Calculations on a surface Hf atom (bonded to 4 O and 2 F, and to F of the adsorbate; 1.1 Å below the adsorbate-free surface's top heavy atom; one of 2 alike) beside reacted SiF4 (split into F3Si (on Hf and O) and F (on Hf)) on fluorine-terminated m-HfO2(001) with a bridging F density of 7.6 nm⁻² (adsorbed at a surface density of 0.95 × 10¹⁴ per cm²) with PBEsol ΔSCF on r2SCAN+rVV10 geometries (remark: its lab check passed, but had no case like this; one of several forms of this termination; the surface is metastable, as it has a lower form; other products may be lower; less sure for a transition metal in a compound) yield a core-level Hf 4f7/2 binding-energy shift (relative to the substrate's own line) of 0.27 eV.
With PBEsol, we obtain for bulk diffusion of Al in Ru (remark: the same calculation in r2SCAN missed its lab check) an activation energy including any defect formation of 5.04 eV.
Calculations on layered hexagonal phase of ZnO with a cadmium cation fraction of 25%, constrained to stay flat (lattice-matched in plane to wurtzite (0001), biaxially strained by 0%, one SQS supercell (Zn36Cd12O48)) with r2SCAN (remark: the same calculation in HSE06 missed its lab check) yield a computed band gap (counting any defect levels) of 1.04 eV.
With rev-vdW-DF2, we obtain for an adsorbed bismuth cluster of 4 atoms on single-layer MoTe2 (unreacted on the surface) (remark: the same calculation in r2SCAN+rVV10 missed its lab check) an energy of the heaped or upright form less the flat-lying form of -1.50 eV.
With r2SCAN, we obtain for an O atom (bonded to 1 In, 1 Ga and 1 Zn; 3.18 Å from the defect) at interstitial H (charge -1; as a hydroxyl; nearest metals Ga at 2.6 Å, In at 2.7 Å, In at 2.8 Å, In at 3.0 Å and In at 3.4 Å) in amorphous mixed oxide of indium, gallium and zinc in the atomic proportions 3:2:1 (remark: not checked against measurements; a learned potential made the glass; it may ionize in a larger cell; metals trap two of the electrons, and in HSE06 such forms are almost never as stable as charge +1; without the cell's charged background, about 0.2 eV higher per unit of positive charge; with the core hole its sign may differ) an initial-state O 1s binding-energy shift (relative to its element's mean in the defect-free film) of -0.49 eV and an initial-state O 1s binding-energy shift (relative to the same atom without the defect) of -0.49 eV.
With PBEsol, we obtain for rutile-phase TiO2 containing 2 Y in place of Ti and 1 vacant O site per 8 formula units (most stable configuration found, (101)-oriented film pseudomorphic on SnO2, P1 symmetry, axes of the ideal rutile cell) (remark: not checked against measurements; the film keeps a shear from its dopants' order) a lattice constant a of 4.793 Å, a lattice constant b of 4.779 Å and a lattice constant c of 3.120 Å.
With harmonic transition-state theory on optB88-vdW//rev-vdW-DF2, we obtain for SiH2I2(ads) → SiH2I(ads) + I(ads) on acac-precovered (2.6 nm⁻²) Co/Si-terminated CoSi(100) (1.56 nm² cell, acac: acetylacetonate) (remark: the same calculation in rev-vdW-DF2 missed its lab check on clean surfaces' barriers; the layer rearranges into a higher form than its reference, and a lower one may exist) a log10 of the backward rate constant in s⁻¹ (300 °C, per site at unit coverages) of 10.3.
With r2SCAN on HSE06 geometries, we obtain for substitutional manganese on the gallium site neighboring a fluorine interstitial defect in GaN (gallium nitride) (charge +1, spin 1, about Cs symmetry, nucleus: Ga with 4 N at 1.92 to 1.97 Å, 3.22 Å from the atom with the most spin, mean of 2 alike) (remark: may be spin-contaminated; the isotropic part lacks core polarization; in a test radical the isotropic part was over 25% off the all-electron value) an isotropic ⁶⁹Ga hyperfine coupling a of 30.1 MHz and an axial ⁶⁹Ga hyperfine coupling b (A∥ = a + 2b) of 0.95 MHz.
Calculations on substitutional gold on the silicon site in 3C-silicon carbide (3C polytype, charge +1, spin 1, about C1 symmetry, nucleus: Au with 4 C at 2.10 to 2.12 Å, part of the defect, 2.12 Å from the atom with the most spin) with HSE06 (remark: transition-metal guests' couplings missed their lab check; the ground state is unsure; the orbital term is left out, and may be large) yield an isotropic ¹⁹⁷Au hyperfine coupling a of -76.7 MHz and an axial ¹⁹⁷Au hyperfine coupling b (A∥ = a + 2b) of -11.3 MHz.
Calculations on substitutional aluminum on the yttrium site neighboring substitutional hafnium on the yttrium site in cubic yttrium oxide [Ia-3, No. 206] (most favourable atomic arrangement for each defect charge) with r2SCAN (remark: not checked against measurements) yield a lowest principal value of the elastic dipole (positive if it expands the crystal) (charge -1, Fermi level at the valence band top) of -9.0 eV, a middle principal value of the elastic dipole (positive if it expands the crystal) (charge -1, Fermi level at the valence band top) of 1.8 eV and a highest principal value of the elastic dipole (positive if it expands the crystal) (charge -1, Fermi level at the valence band top) of 3.2 eV.
With r2SCAN, we obtain for an O atom (bonded to 2 In and 2 Ga at 1.93 to 2.21 Å) in amorphous InGaO_x (In/Ga = 1/2) (melt-quench model no. 8, without defects) (remark: such values missed their lab check; a learned potential made the glass) a quadrupole coupling C_Q of ¹⁷O of 1.29 MHz and a field-gradient asymmetry η of 0.85.
Calculations on the intermediate in the aqueous oxidation of the Si-H bond of SiH(SiH3)2-H (a cluster model of silicon) by H2O2 (2 further explicit waters, etchant at 1 mol/L, multistep oxidation; at this point: adduct) with B3LYP-D4/C-PCM yield a Si-H distance (bond to the leaving group) of 1.563 Å, a Si-O distance (new bond) of 2.000 Å and an angle between the new bond and the bond to the leaving group of 172 degrees.